Calculated properties

Task: estimate the rev-vdW-DF2//r2SCAN+rVV10 result for the etch step *Hf + *OH + HF(g) + HF(g) → *Hf-F + HF(g) + H2O(g) (HF turning OH into H2O, with a second HF as the proton's relay) on amorphous HfO2 with 6.7 OH per nm² (1.19 nm² cell) (remark: not checked against measurements; a better way to the gas may need less; one patch of a glass that a learned potential made).
Answer: total desorption energy of both gaseous products 1.80 eV

Task: estimate the HSE06-D3(BJ)//r2SCAN+rVV10 with a CCSD(T) cluster correction result for the etch step (*O)SiF3 + HF(g) + MeOH(g) → *OH + CH3OH(g) + SiF4(g) (HF breaking the last Si-O back bond, with MeOH as the proton's relay; once the site has reacted with 2 HF) on amorphous SiO$_2$ surface with a coverage of 4.1 OH/nm² (at the Si that starts bonded to F at 1.56, F at 1.57, F at 1.57 and O at 1.60 Å, whose 1.60 Å bond breaks, 1.45 nm² cell) (remark: not checked against measurements; a better way to the gas may need less; one patch of a glass that a learned potential made; one site of one small amorphous model; the surface is metastable, as it has a lower form).
Answer: total desorption energy of the two gaseous products 0.99 eV